Computed values

[r2SCAN] LiMnTe2 (P3m1) (remark: the magnetic order is undecided): largest atomic moment = 4.20 μB, magnetisation = 0.39 T, size of the spin polarisation at Fermi level = 48 %, lead of parallel spins over the best other order = 0.8 meV per magnetic atom
[r2SCAN] Li7Ir6In3 (R-3m): volume = 14.4 Å³/atom